Computed values

crystal	space group	system	method	remark	result
hexagonal CdSe	-	(11-20) plane strained biaxially by -0.8%	DFT-PBEsol	-	energy relative to the unstrained cell 0.905 meV/atom; mean in-plane stress, positive in tension -0.534 GPa
Fe1 Si1	Fm-3m	-	MACE-MPA-0 (machine-learned potential)	not the ground state	volume 12.5 Å³/atom